Task: estimate the DFT-r2SCAN result for a neutral In-on-Ga antisite (site 1 of 2) in indium gallium aluminum antimonide InGaAlSb3 in Pm (periodic cell with 48 atoms).
Answer: mean outward relaxation of the nearest neighbours around the defect 0.132 Å and maximum atomic displacement in the host lattice 0.142 Å

Task: estimate the DFT-HSE06 result for a neutral Te-on-S antisite in Pb2SnS2Te in P-3m1 (periodic cell with 24 atoms).
Answer: mean outward relaxation of the nearest neighbours around the defect 0.144 Å and maximum atomic displacement in the host lattice 0.205 Å